Within WC, ZrTi intermetallic in C2/m (remark: doubtful: it includes the strain energy of another functional's geometry) is found to have an alloy formation energy referenced to the P63/mmc phases of zirconium and titanium of 56.00 meV per atom.